Computed values

trigonal Ti2NbCr3N6 in No. 156 was studied in PET-OMat-S (machine-learned potential), where its softest optical mode frequency at q = 0 (negative if unstable) equals 89.91 cm^-1.

monoclinic TiWSr2O6 in No. 12 was studied in HSE06, where its softest optical mode frequency at q = 0 (negative if unstable) equals 71.90 cm^-1.